{"compound": "rubidium sodium indium bromide (Rb₂Na₃InBr₆)", "space_group": "C2/m", "method": "r²SCAN+rVV10", "centre of gravity of the occupied Br 4p states with respect to the top of the valence band [eV]": -2.01}
{"compound": "La-Mg-Zn compound LaMg₅Zn₂", "space_group": "Immm", "method": "DFT-r2SCAN", "principal EFG component V_zz at the La site [×10²¹ V/m²]": 8.51, "(V_xx − V_yy)/V_zz at the La site": 0.33, "unsigned quadrupole coupling constant (QCC) of La [MHz]": 42.4, "highest pure quadrupole resonance frequency of lanthanum [MHz]": 8.98, "principal EFG component V_zz at the Zn site [×10²¹ V/m²]": 1.87, "(V_xx − V_yy)/V_zz at the Zn site": 0.39}
{"compound": "Ti-Ta-Rh compound Ti₄TaRh₅", "space_group": "P4/mmm", "method": "DFT-r2SCAN", "remark": "metallic, and in good metals electrons carry most of the heat", "Pugh's ductility index (B/G)": 3.07, "compressional wave velocity [km/s]": 5.55, "speed of sound (transverse waves) [km/s]": 2.64, "average sound speed v_avg [km/s]": 2.97, "Θ_D [K]": 360, "minimal lattice thermal conductivity (k_min) [W/mK]": 1.0}
{"compound": "Cr-Co-Ni compound CrCo₃Ni₁₂", "space_group": "P4/mmm", "method": "DFT-r2SCAN", "density of electronic states at ε_F [per eV per atom]": 1.06}
{"compound": "Mg-Rh compound MgRh₃", "space_group": "Imm2", "method": "DFT-r2SCAN", "principal EFG component V_zz at the Mg site [×10²¹ V/m²]": 1.36, "(V_xx − V_yy)/V_zz at the Mg site": 0.34, "unsigned quadrupole coupling constant (QCC) of Mg [MHz]": 6.53, "highest pure quadrupole resonance frequency of magnesium [MHz]": 1.92}
{"compound": "gold phosphide (AuP₁₀)", "space_group": "P1̄", "method": "r²SCAN+rVV10", "V/N [Å3/atom]": 21}
{"compound": "Ba-Ag-Al compound BaAg₄Al", "space_group": "P6̄m2", "method": "DFT-r2SCAN", "B_0 [GPa]": 64}
{"compound": "Ca-Ag-Zn compound Ca₂AgZn₁₆", "space_group": "R3m", "method": "DFT-r2SCAN", "mean Bader charge on calcium atoms [e]": 1.36, "mean Bader charge on silver atoms [e]": -0.41, "mean Bader charge on zinc atoms [e]": -0.14}
{"compound": "strontium cobalt tantalum oxide (Sr₃CoTa₂O₉)", "space_group": "P3̄m1", "method": "r²SCAN+U", "B_0 [GPa]": 160}
{"compound": "Ca2ZrRuO6", "space_group": "P21/c", "method": "DFT-r2SCAN", "intraband plasma frequency [eV]": 0.54, "√⟨v_F²⟩ [×10⁵ m/s]": 1.18, "ρ_0 × λ [×10⁻¹⁶ Ω m²]": 239, "minimum plasma frequency [eV]": 0.49, "ω_p,max [eV]": 0.58, "resistivity–mean free path product along the best axis [×10⁻¹⁶ Ω m²]": 197}
{"compound": "TbHI₂", "space_group": "R3m", "method": "r²SCAN+rVV10", "ΔE(VB1–VB2) [eV]": 0.38}
{"compound": "calcium zirconium vanadium oxide (Ca₂ZrVO₆)", "space_group": "C2/m", "method": "DFT-HSE06", "size of the largest magnetic moment inside any vanadium atomic sphere [Bohr magnetons]": 0.78}